DFT results

Ag8SbAsP in C2, No. 5
functional: r2SCAN
avg. distance from P to its 8 NNs: 2.640 Å
avg. distance from As to its 8 NNs: 2.708 Å